Formula & Symmetry & Case & Functional & Remark & Result & experiment \\
\hline
trigonal Se & - & ε_[0001] = +2%, uniaxial & r2SCAN+rVV10 & - & theoretical band gap E$_{g}$ 0.83 eV & unstrained Se (P3121): band gap 1.8 eV (298 K) \\
δ1-MoN & - & - & HSE12s & - & theoretical band gap E$_{g}$ 0.00 eV & MoN (hexagonal, ordered, P63mc): band gap 0 eV (a metal, no gap) \\
Fe3Ge & Pm-3m & - & r2SCAN meta-GGA & without LO-TO splitting & highest phonon wavenumber at q = 0 (without LO–TO splitting) 299 cm^-1 & - \\
Zr3S5Se & Cm & - & HSE06+D3(BJ) & - & theoretical band gap E$_{g}$ 1.19 eV & - \\
LaBiO$_{2}$S & P2$_{1}$/m & - & HSE06 hybrid DFT & - & mean atomic volume 20.2 Å³ per atom & - \\
B20 PdAl & - & under biaxial strain of +1% in the (001) plane & DFT (PBEsol) & - & theoretical band gap E$_{g}$ 0.00 eV & - \\
Sn3Ge2Si & I-4m2 & - & rev-vdW-DF2 & - & mean atomic volume 29.7 Å³ per atom & - \\
Al$_{2}$S$_{3}$ & C2/m & - & r2SCAN meta-GGA & - & mean atomic volume 18.8 Å³ per atom & - \\
LiYSe$_{2}$ & R3m & - & DFT (PBEsol) & without LO-TO splitting & highest phonon wavenumber at q = 0 (without LO–TO splitting) 271 cm^-1 & - \\
Cs$_{2}$AgSb & Cmcm & - & DFT-LDA & - & directionally averaged hole effective mass (harmonic mean) 1.208 m0; largest normal-mode wavenumber at the simulation cell's Brillouin-zone center 202.4 cm^-1 & - \\
defect chalcopyrite MnGa$_{2}$S$_{4}$ & - & - & mBJ & - & net spin moment 0.71 μB per atom & - \\
AgSb & Fm-3m & - & r2SCAN meta-GGA & - & D$_{calc}$ 8.055 g/cc; average nearest-neighbour interatomic distance 2.871 Å; a-axis lattice constant 5.742 Å; average Ag-site bond length (6 nearest neighbors) 2.871 Å & - \\
HfCu$_{3}$Se$_{3}$S & R3m & - & PET-MAD-S 1.6 (machine-learned potential) & - & mean atomic volume 22.5 Å³ per atom & - \\
KH$_{4}$WNS$_{4}$ & I-4 & - & optPBE-vdW & - & average electron effective mass 1.03 m0 & - \\
NaO$_{3}$ & P2$_{1}$ & ε_[001] = -0.5%, uniaxial & OFR2 & - & DOS near E$_{F}$ (about ±0.2 eV) 1.150 states/eV per atom & - \\
B$_{2}$CSe & I-42d & - & DFT-LDA & - & lowest zone-center optical phonon frequency (negative if imaginary) 244.0 cm^-1 & - \\